r2SCAN+rVV10 gives chalcopyrite copper aluminum ditelluride an elastic stiffness C11 of 82.0 GPa, an elastic stiffness C12 of 46.4 GPa, an elastic stiffness C13 of 47.7 GPa, an elastic stiffness C33 of 81.9 GPa, an elastic stiffness C44 of 36.8 GPa and an elastic stiffness C66 of 36.2 GPa.

DFT-r2SCAN gives yttrium palladium borocarbide (YPd2B2C) (I4/mmm) an electronic density of states at the Fermi level N(EF) of 0.47 per eV per atom.

r2SCAN+rVV10 predicts that Sn6TeSe2S3 (C2/m) has a centre of gravity of the occupied Te 5p states with respect to the Fermi energy of -3.20 eV, a Se 4p electron count per atom (filled states) of 4.5, a centre of gravity of the occupied Se 4p states with respect to the Fermi energy of -3.56 eV, a S 3p electron count per atom (filled states) of 4.6 and a centre of gravity of the occupied S 3p states with respect to the Fermi energy of -3.86 eV.

DFT-r2SCAN predicts that CaNb2F11 (Ibam) has a zz component of the Ca electric-field-gradient tensor in its principal axis system of 1.44 ×10²¹ V/m², a quadrupole asymmetry parameter for calcium of 0.68, an unsigned quadrupole coupling constant (QCC) of Ca of 1.42 MHz, a highest nuclear quadrupole resonance frequency of calcium of 0.290 MHz, a zz component of the Nb electric-field-gradient tensor in its principal axis system of -6.79 ×10²¹ V/m² and a quadrupole asymmetry parameter for niobium of 0.94.

r2SCAN+rVV10 predicts that CsGaGeSe3 (Cmcm) has a cell volume per atom of 28.8 Å3/atom.

DFT-r2SCAN gives Sc3CrB7 (Cmcm) a shortest B–B bond length of 1.75 Å, a NN Cr–B separation of 2.21 Å and a NN Sc–B separation of 2.48 Å.

DFT-r2SCAN gives Ti12Zn3Sn (Pmmm) a ⟨V_Bader⟩(Ti) of 14.2 Å³, a ⟨V_Bader⟩(Zn) of 22.1 Å³ and a ⟨V_Bader⟩(Sn) of 27.4 Å³.

DFT-r2SCAN predicts that Co2Ni6Rh (C2/m) has a Co 3d electron count per atom (filled states) of 7.7, a centre of gravity of the occupied Co 3d states with respect to the Fermi energy of -2.93 eV, a Ni 3d electron count per atom (filled states) of 8.8, a centre of gravity of the occupied Ni 3d states with respect to the Fermi energy of -2.38 eV, a Rh 4d electron count per atom (filled states) of 8.4 and a centre of gravity of the occupied Rh 4d states with respect to the Fermi energy of -3.38 eV.

DFT-r2SCAN gives FeNi5Pd2 (I4/mmm) a Fe-3d N(EF) per eV per Fe atom of 0.15, a Ni-3d N(EF) per eV per Ni atom of 0.63 and a Pd-4d N(EF) per eV per Pd atom of 0.44.

DFT-r2SCAN predicts that Mg2TiIn4 (I4/mmm) has an absorption cross section per unit volume of a small sphere in water from 400 to 700 nm of 10 μm²/μm³ and an absorption cross section per unit volume of a small sphere in water from 700 to 1350 nm of 3.6 μm²/μm³.

r2SCAN+rVV10 predicts that C17H16O3S (P-1) has a S 3p electron count per atom (filled states) of 1.7 and a barycentre of the filled part of the S 3p band referenced to the valence band edge Ev of -7.71 eV.

r2SCAN+rVV10 predicts that HfTe (P4/nmm) has a mean net atomic charge of Hf from Bader analysis of 1.02 e and a mean net atomic charge of Te from Bader analysis of -1.02 e.